Simulation summary

hexagonal close-packed Mg (10-10), 5.5 Å slab | EAM (force field) | surface energy γ 0.4 J/m^2 [observed: Mg (P63/mmc): mean surface energy 0.79 J/m²]
half-Heusler PtSbY (110), 13.8 Å slab | LDA (remark: doubtful: it includes the strain energy of another functional's geometry) | surface energy γ 1.4 J/m^2
SnSiO4 (Cmmm), (010) surface, 6.5 Å film | PBE | surface energy γ 0.9 J/m^2
O2V(B), (001) face, 6.2 Å slab | r2SCAN+D3(BJ)-ATM (remark: doubtful: it includes the strain energy of another functional's geometry) | surface energy γ 0.8 J/m^2
HfO4Zr (001) (No. 4), 15.6 Å slab | WC (remark: doubtful: it includes the strain energy of another functional's geometry) | surface energy γ 2.4 J/m^2
TiTaSi4 (Amm2), (010) surface, 7.1 Å film | AM05 (remark: doubtful: it includes the strain energy of another functional's geometry) | surface energy γ 2.1 J/m^2
NiCuAl (I4mm), (110) surface, 6.2 Å film | PBEsol | surface energy γ 1.6 J/m^2
ullmannite (NiSSb), (001) face, 11.7 Å slab | PBEsol | surface energy γ 0.6 J/m^2
alpha-cristobalite GeO2 (001), 9.1 Å slab | revPBE (remark: doubtful: it includes the strain energy of another functional's geometry) | surface energy γ 1.3 J/m^2
SiSe2 (I-42d), (110) surface, 10.0 Å film | PET-OMat-S (machine-learned potential) | surface energy γ 0.4 J/m^2
RuSiTi (001) (No. 62), 7.2 Å slab | PBE | surface energy γ 2.4 J/m^2
AlGa2N3 (100) (No. 44), 7.9 Å slab | r2SCAN+D4+SOC (remark: doubtful: it includes the strain energy of another functional's geometry) | surface energy γ 2.4 J/m^2